Simulation summary

Calculations on an O atom (bonded to 1 In, 1 Ga and 1 Zn at 1.84 to 2.08 Å) in low-density a-InGaZnO4 model with ρ = 5.24 g·cm⁻³ (pristine, quenched model 8) with r2SCAN with semicore states (remark: such values missed their lab check; a learned potential made the glass) yield a C_Q (e²qQ/h) of ¹⁷O of 5.28 MHz.